DFT results

transition-state theory on optB88-vdW//r2SCAN+rVV10 predicts that the reaction [C2H3O2]* + MoO2Br2 → Br* + [C2H3O2]MoO2Br at a full inhibitor layer of acetic acid (bound by AcOH + OH* → C2H3O2* + H2O; 3.4 per nm²), less one molecule per cell, on amorphous SiO2 with 4.1 OH/nm² (in-plane cell area 1.45 nm², pressure of the gas 10 Pa) (remark: not checked against measurements; one patch of a glass that a learned potential made; the slab has a lower form; with estimated vibrations) has a log10 of the first-order rate constant for reaction of the adsorbed species, in s⁻¹, at 400 °C of -0.4.
r2SCAN gives an O atom (neighbours Ga at 1.90 Å (which has 4 O), Ga at 1.90 Å (4 O), Zn at 2.09 Å (4 O), Zn at 2.20 Å (5 O); 2.72 Å from the defect) at an O vacancy (charge +2; the missing O was bonded to 1 Ga and 3 Zn; nearest metals Zn at 2.1 Å, Zn at 2.6 Å, Zn at 2.7 Å, Ga at 2.9 Å and In at 3.5 Å) in glassy InGaZnO4 (remark: not checked against measurements; a learned potential made the glass; without the cell's charged background, about 0.2 eV higher per unit of positive charge; with the core hole its sign may differ) an initial-state O 1s binding energy relative to the average for oxygen in the defect-free film of 0.30 eV and an initial-state O 1s core-level binding energy shift relative to the same atom in the defect-free structure of 0.84 eV.